According to GGA-PBE, Sn4Ge9C3 (P3m1) has a mean density of states in a window of roughly ±0.4 eV centred on E_F of 0.163 states/eV per atom. At the r²SCAN level, Ru7B3 (P6_3mc) (ε_biax = -2% in the (10-10) plane) shows a mean density of states in a window of roughly ±0.4 eV centred on E_F of 0.789 states/eV per atom, a total energy per atom referenced to zero strain of 14.64 meV/atom and an average in-plane stress (tensile positive) of -10.35 GPa. At the GGA-PBEsol level, Cs2HgGeBr6 (P4/mmm) (remark: doubtful) shows a mean density of states in a window of roughly ±0.4 eV centred on E_F of 0.068 states/eV per atom. At the DFT-LDA level, Hf3NbO8 (I-42m) (-1.5% uniaxial strain along [001]) (remark: doubtful: the average over energy may be far from the value at the Fermi level itself, and can even change the other way) shows a mean density of states in a window of roughly ±0.4 eV centred on E_F of 0.336 states/eV per atom. According to GGA-PBE, WS3 (tungsten trisulfide) (P6/mmm) has a mean density of states in a window of roughly ±0.4 eV centred on E_F of 0.538 states/eV per atom. According to GGA-PBEsol, ordered Sn0.8125Si0.1875 (P3m1) has a mean density of states in a window of roughly ±0.4 eV centred on E_F of 0.144 states/eV per atom. At the DFT-LDA level, TiTaO4 (P-42_1m) (ε_biax = -0.75% in the (001) plane) shows a mean density of states in a window of roughly ±0.4 eV centred on E_F of 0.536 states/eV per atom, a spin polarization near the Fermi level of 45.65 % and a maximum atom-resolved spin moment of 0.672 μ_B. According to PBE+D3(BJ), VNb3S4Se4 (P-3m1) (+2% biaxial strain in the (0001) plane, other dimensions held) has a mean density of states in a window of roughly ±0.4 eV centred on E_F of 0.586 states/eV per atom, a spin polarization near the Fermi level of 8.37 %, a total energy per atom referenced to zero strain of 7.295 meV/atom and an average in-plane stress (tensile positive) of 3.132 GPa. At the GGA-PBE level, NbO2 (niobium dioxide) (C2/m) ([001] axis strained uniaxially by -3%) (remark: doubtful: the average over energy may be far from the value at the Fermi level itself, and can even change the other way) shows a mean density of states in a window of roughly ±0.4 eV centred on E_F of 0.317 states/eV per atom. At the GGA-PBEsol level, TiRuIr2O8 (Pmmm) (+2% biaxial strain in the (001) plane) shows a mean density of states in a window of roughly ±0.4 eV centred on E_F of 0.546 states/eV per atom. According to DFT-LDA, Zr6CN5 (C2/m) has a mean density of states in a window of roughly ±0.4 eV centred on E_F of 0.296 states/eV per atom. At the r²SCAN level, Ni5AuZn6 (Pmmm) ([100] axis strained uniaxially by -1%) shows a mean density of states in a window of roughly ±0.4 eV centred on E_F of 0.319 states/eV per atom. At the r²SCAN level, Ti3Al3C5 (P6_3/mmc) (ε_biax = -1% in the (0001) plane) shows a mean density of states in a window of roughly ±0.4 eV centred on E_F of 0.115 states/eV per atom, a total energy per atom referenced to zero strain of 3.767 meV/atom and an average in-plane stress (tensile positive) of -5.681 GPa. At the GGA-PBE level, NiMn2Se4 (Fd-3m) (-0.75% uniaxial strain along [001]) (remark: doubtful) shows a mean density of states in a window of roughly ±0.4 eV centred on E_F of 0.560 states/eV per atom, a spin polarization near the Fermi level of 20.33 %, a maximum atom-resolved spin moment of 3.175 μ_B, a total energy per atom referenced to zero strain of 0.267 meV/atom and a longitudinal stress in uniaxial tension (+) or compression (−) of -0.561 GPa. At the DFT-LDA level, CaMnSO2 (P4/mmm) (pressurized to 6 GPa) shows a mean density of states in a window of roughly ±0.4 eV centred on E_F of 0.298 states/eV per atom and a maximum atom-resolved spin moment of 2.131 μ_B. According to GGA-PBEsol, Ta2MoCo9 (R3m) (ε_biax = +1.6% in the (0001) plane) has a mean density of states in a window of roughly ±0.4 eV centred on E_F of 1.015 states/eV per atom and an average in-plane stress (tensile positive) of 8.338 GPa.